First-principles data

According to DFT-r2SCAN, the Mn_La defect in A-La2O3 (net spin moment: 3 μB for charge +1, 4 μB for charge 0, metastable defect configuration for charge +1) (remark: one charge is never the lowest (negative U); may be a broken-symmetry spin state; such values missed their lab check) has a ΔE_rel at q = 0, initial geometry q = +1 of 1.74 eV.

According to PBEsol on r2SCAN+rVV10 geometries, Ruddlesden-Popper Sr3Ti2O7 ((001) film at +0.5% biaxial strain, space group I4/mmm, the ideal Ruddlesden-Popper cell's axes a ≤ b) (remark: not checked against measurements) has an average Born effective charge of O along the a axis of -3.05 e, a mean O BEC along b of -3.05 e and an average dynamical effective charge of oxygen in the c direction of -2.84 e.

According to PBE0-D3(BJ) on r2SCAN+rVV10 geometries, one HF molecule in fluorine-doped silicate glass (SiOF) with 7 at% F (Si36F8O68 supercell) (guest in the most stable position of one cell, its centre 2.65 Å from the nearest atom of the empty glass, nearest guest–host pair H–O at 1.71 Å) (remark: not checked against measurements; the glass is a bond-switching model) has a binding energy of the dissolved species in the host (free gas as zero, negative if bound) of -0.40 eV.

At the one-shot HSE06 on r2SCAN+rVV10 orbitals and geometries level, an isolated slab with 6 metal-atom layers built from bulk ferroelectric Pca21 Hf0.5Zr0.5O2 in the (010) orientation (polar axis c, Hf and Zr in alternate planes, in-plane lattice relaxed, with areas as cut, bare) (remark: this method missed its lab check; the k-mesh can miss a band edge) shows a depth of the bulk valence band maximum below the average of the two surface vacuum levels of 8.57 eV.

According to PBEsol on r2SCAN+rVV10 geometries, a freestanding (10-10)-oriented α-Al2O3 (corundum structure, R-3c) film 13 cation layers thick (Miller indices referred to a 4.8 × 4.8 × 13.0 Å cell, clean surface) (remark: not checked against measurements) has a surface energy σ (mean of both faces) of 2.3 J/m2, an energy relative to the bulk α (corundum, R-3c) phase of 339.0 meV per cation and an abs(E_vac(top face) − E_vac(bottom face)) of 0.00 eV.

At the RPBE level, atomic F adsorbed on bare θ-TaN(0001), ending in Ta (coverage 1.12 per nm²) (remark: the same calculation in r2SCAN+rVV10 missed its lab check; the surface is metastable, as it has a lower form) shows an E_ads (negative for stable adsorption) of -5.48 eV and an Ead referenced to 0.5 F2 of -4.50 eV.

According to r2SCAN+rVV10, SiPh(OMe)3 adsorbed on TiN(111), with a full layer of O in the places of the next N, and H on one O in three (adsorbed without dissociation, 0.62/nm²) (remark: an idealized termination) has a total Bader charge summed over the adsorbate atoms, net of nuclear charge of 0.08 e and a Φ(with adsorbate) − Φ(without adsorbate) of -0.39 eV.

According to DFT-r2SCAN, an H atom (nearest O at 0.994 and 2.52 Å; its O has Ga at 1.86 Å (which has 5 O), In at 2.14 Å (5 O)) at interstitial H (charge 0; as a hydroxyl; nearest metals Ga at 2.1 Å, Ga at 2.4 Å, In at 2.7 Å, Ga at 2.7 Å and Ga at 3.3 Å) in amorphous InGaO_x (In/Ga = 1/5) (remark: a learned potential made the glass; this form is never the stable one in HSE06) has a site-projected s spin magnetisation (PAW sphere) of -0.002 electrons.

At the harmonic transition-state theory on r2SCAN+rVV10//rev-vdW-DF2 level, the formation of Al(N(CH3)2)* and F* from Al(N(CH3)2)F* on the NiAl(110) surface terminated by aluminum and nickel (remark: the same calculation in rev-vdW-DF2 missed its lab check on barriers) shows a log10(k1/s⁻¹), forward step, T = 200 °C of 1.3, a log10(k1/s⁻¹), forward step, T = 300 °C of 3.5, a log10(k1/s⁻¹), forward step, T = 400 °C of 5.0 and a base-10 logarithm of the per-site reverse rate constant in s⁻¹ at 300 °C and unit coverages of 12.7.

According to r2SCAN with HSE06 band edges, interstitial Ru in zinc-blende CdS (space group F-43m) (remark: a lower state may be missing) has a zero-phonon line energy E_ZPL for capture of an electron by the defect with charge +2 of 1.11 eV, a dFC (electron capture, initial charge state +2) of 0.36 eV, an average phonon energy for electron capture in charge state +2 of 25 meV, a lower bound on the Huang–Rhys factor S for electron capture in charge state +2 of 14.5, a classical NMP barrier (e⁻ capture, initial charge state +2) of 0.38 eV and a PL band width W(300 K) for electron capture by the +2 state of 0.34 eV.

According to r2SCAN+rVV10, a shorted MIM capacitor with a wurtzite Al0.67Sc0.33N(0001) dielectric and Cu(111) electrodes (sharp-interface monodomain model, 8 cation planes, ordered supercell with zigzag minority-cation chains, Cu (fcc, Fm-3m) strained to the film's in-plane cell) (remark: this method missed its lab check; includes any change in the interface's bonding) has a switching-induced shift of the electron injection barrier (P away from minus toward the electrode) of 0.28 eV, a Φn(P away from electrode) − Φn(P toward electrode), scaled to a thick film of 0.29 eV and an effective screening length of the metal–ferroelectric interface of 0.012 Å.

According to r2SCAN+rVV10, Zr(NMe2)4 adsorbed on hydroxylated bixbyite Y2O3(111), with 3.1 bridging OH per nm² (coverage 0.52 per nm², intact) has a total Bader charge summed over the adsorbate atoms, net of nuclear charge of -0.13 e and a ΔE_vac on adsorption of 0.43 eV.

According to PBEsol ΔSCF on r2SCAN geometries, S on O's site in monoclinic ZrO2 (space group P21/c) (charge 0, on the O site with 3 Zr at 2.05 to 2.16 Å, atom: Zr with 6 O at 2.05 to 2.35 Å and 1 S at 2.40 Å, 2.4 Å from the defect) (remark: such values missed their lab check, which had only other elements) has a binding-energy shift of the Zr 3d photoemission peak from its position in the defect-free material of -0.34 eV.

At the HSE06 on r2SCAN geometries level, an O atom (bonded to 1 In and 2 Ga; 2.67 Å from the defect) at an O vacancy holding one H (charge -1; as H on metal; the missing O was bonded to 2 In and 2 Ga; nearest metals In at 2.0 Å, In at 2.3 Å, Ga at 2.3 Å, Ga at 2.3 Å and In at 2.9 Å) in amorphous In-Ga-Zn oxide (In:Ga:Zn = 3:2:1) (remark: such values missed their lab check; a learned potential made the glass; it may ionize in a larger cell; metals trap two of the electrons, and in HSE06 such forms are almost never as stable as charge +1; the sign means little, as η is near 1) shows an electric quadrupole coupling constant C_Q of the O-17 nucleus of -5.22 MHz.

According to PBEsol on r2SCAN geometries, the Cu_i defect in ZrN (space group #225) (remark: not checked against measurements; it pushes an atom of N off its site) has a solution energy of Cu relative to bulk Cu of 7.17 eV.

According to scalar-relativistic ωB97M-V, a pair of neutral V and Cs atoms in vacuum (ΔE = E_pair − ΣE_atom, lowest electronic state identified) (remark: not checked against measurements) has an interaction energy ΔE_int at 1.3 Å of 53.94 eV, an interaction energy ΔE_int at 1.4 Å of 36.46 eV, an interaction energy ΔE_int at 1.5 Å of 24.74 eV, an interaction energy ΔE_int at 1.6 Å of 16.77 eV, an interaction energy ΔE_int at 1.8 Å of 7.526 eV and an interaction energy ΔE_int at 2 Å of 3.227 eV.

At the B2GP-PLYP-D3(BJ)//ωB97X-D3(BJ) level, the gas-phase dissociative ionization e⁻ + iPr-fmd → (CH3)2CHNCHNC(CH3)2 + H⁺ + 2 e⁻ (parent molecule: the neutral radical of the N,N'-diisopropylformamidinato ligand) (remark: not checked against measurements) shows a thermodynamic threshold (T = 0 K) of 14.85 eV.

According to rev-vdW-DF2, SiH2SiH2 adsorbed on Si-terminated MnP-type RhSi(011) (axes b < a < c) (remark: some starts fell apart, so it may be short-lived) has a shortest interfacial Si–Rh bond, adsorbate Si to surface Rh of 2.40 Å, a minimum Si-Si bond length between adsorbate and surface of 2.79 Å, a shortest interfacial H–Rh bond, adsorbate H to surface Rh of 1.78 Å, a max. Si-H bond length (adsorbate) of 1.68 Å and a Si–Si bond distance in the adsorbate of 2.39 Å.

According to DFT-r2SCAN, C at the Rh Σ3 (111)[1-10] symmetric tilt GB (fcc) (Γ = 1/0.75 atoms/nm²) (remark: not checked against measurements; the host has moments that may be an artifact) has an energy to move an interstitial solute from bulk Rh to the free surface, solute as found on cleavage (negative if bound) of -0.37 eV.

At the r2SCAN+rVV10 level, wurtzite AlN with 16.7% Sc on the cation sublattice ((0001) film, in-plane biaxial strain -3%, a single quasi-random Al40Sc8N48 configuration) shows an ECN of Al of 4.0, an average bond length lav of Al of 1.873 Å, an ECN of Sc of 4.0, an average bond length lav of Sc of 2.036 Å, an ECN of N of 3.9 and an average bond length lav of N of 1.890 Å.

According to PBEsol ΔSCF on HSE06 geometries, an O atom (bonded to 2 Si at 1.64 to 1.65 Å with an angle of 141°; 4.1 Å from the defect's centre; 0.1 Å into the Si from the interface) at a Si dangling bond (backed by three Si) (charge 0; spin moment 1 μB; 0.7 Å into the Si from the interface) in a stack of HfSiO4 on Si(001) (remark: atoms' shifts narrowly missed their lab check; one small model of the interface; the mean of any spin-split line) has a change in the same atom's O 1s binding energy on introducing the defect of 0.01 eV.

According to ωB97M-V//ωB97X-D3(BJ), the gas-phase dissociation MoO2Cl2(NHMe2)⁻ → MoO2Cl2⁻ + HNMe2 (remark: not checked against measurements) has a ΔE_diss(0 K) of 0.48 eV.

According to PBEsol on HSE06 geometries, a vacancy of O next to a vacancy of O in wurtzite ZnO (space group P63mc) (charge +1, spin 1/2, about C1 symmetry, nucleus: O with 4 Zn at 1.93 to 2.00 Å, 3.8 Å from the atom with the most spin) (remark: this charge is never the stable one) has an isotropic ¹⁷O HFCC of -17.2 MHz, an anisotropic ¹⁷O hyperfine coupling constant b (A∥ = a + 2b) of -3.28 MHz, a ¹⁷O quadrupole coupling constant of -0.91 MHz and a Voronoi atomic spin population ρ of 0.024 electrons.

According to DFT-PBEsol, atomic O_ads on the (111) face of Pt (space group #225) (unreconstructed vicinal (332), close-packed B-type steps (triangular microfacet), terrace width 12.8 Å, one O per 8.3 Å of step length, O at a step site bound to 2 step-edge and 1 step-foot Pt) has a vertical distance above the unrelaxed step edge of -0.06 Å, a signed horizontal distance from the ideal, unrelaxed step edge (downhill positive) of 1.03 Å and a closest O-Pt contact of 2.00 Å.

According to harmonic transition-state theory on optB88-vdW//rev-vdW-DF2, the reaction cyclo[CH(Si)CHCHCHCH]* → (Cp)* + Si* on Si-terminated TaSi2(10-12) (remark: the same calculation in rev-vdW-DF2 missed its lab check on barriers) has a log10(k1/s⁻¹), forward step, T = 200 °C of 3.9, a log10(k1/s⁻¹), forward step, T = 300 °C of 5.7, a log10(k1/s⁻¹), forward step, T = 400 °C of 7.0 and a base-10 logarithm of the per-site reverse rate constant in s⁻¹ at 300 °C and unit coverages of 6.9.

At the B2GP-PLYP-D3(BJ)//ωB97X-D3(BJ) level, the gas-phase electron-impact dissociative ionization e + GeCl(OH)3 → GeCl(OH)2⁺ + OH + 2e (remark: not checked against measurements) shows a thermodynamic threshold (T = 0 K) of 12.29 eV.

At the transition-state theory on ωB97M-V//PBE0-D3(BJ) level, the gas-phase reaction Mo(O)HBr2 → MoOBr + HBr (remark: not checked against measurements; the saddle lies below the separated products; the products need a change of spin) shows a log10 of the high-pressure-limit rate constant in s⁻¹ at 200 °C of -9.6, a log10 of the high-pressure-limit rate constant in s⁻¹ at 300 °C of -5.1 and a log10 of the high-pressure-limit rate constant in s⁻¹ at 400 °C of -2.3.

At the CCSD(T)//ωB97X-D3(BJ) level, gaseous WO(NMe2) (name: (dimethylamido)oxotungsten) (remark: not checked against measurements; spin-contaminated) shows a vertical IE of 7.67 eV.

According to PBEsol ΔSCF on r2SCAN+rVV10 geometries, an O atom (in Cl2HOSi; bonded to H and Si; accepting an H bond from O, donating an H bond to O) of the adsorbed product of the step O-SiCl3* + H2O → O-SiCl2(OH)* + HCl (earlier: SiCl4 binds at O-H and loses Cl as HCl) on low-cristobalite SiO2 (101) facet terminated by single silanols at 4.9/nm² (surface coverage 0.61 nm⁻²) (remark: not checked against measurements; the product may have lower forms) has an O 1s chemical shift referenced to the oxygen atom bonded to 2 H in the free H2O molecule of -1.40 eV.

At the harmonic transition-state theory on RPBE//rev-vdW-DF2 level, the reaction Al(C2H5)I* → AlI* + C2H5* on Al-terminated γ-TiAl(110) shows a log10(k1/s⁻¹), forward step, T = 200 °C of 7.7, a log10(k1/s⁻¹), forward step, T = 300 °C of 8.5, a log10(k1/s⁻¹), forward step, T = 400 °C of 9.0 and a base-10 logarithm of the per-site reverse rate constant in s⁻¹ at 300 °C and unit coverages of 10.3.

According to CCSD(T)//ωB97X-D3(BJ), the gas-phase electron-impact dissociative ionization Rh(CO)(NH3) + e⁻ → NH3⁺ + Rh(CO) + 2e⁻ (remark: not checked against measurements) has a thermodynamic threshold (T = 0 K) of 11.57 eV.

At the r2SCAN + Boltzmann transport with a constant relaxation time level, Pt2Al3 (space group #164) (structure optimized with r2SCAN) (remark: this method missed its lab check on Hall coefficients for a constant mean free path) shows an ordinary RH (B ∥ a, B → 0, 295 K) of 4.60 ×10⁻¹⁰ m³/C, a low-field ordinary RH (295 K, H ∥ c) of 4.86 ×10⁻¹⁰ m³/C and a 295 K ordinary Hall coeff. (low field, avg. over directions, − for electrons, + for holes) of 4.68 ×10⁻¹⁰ m³/C.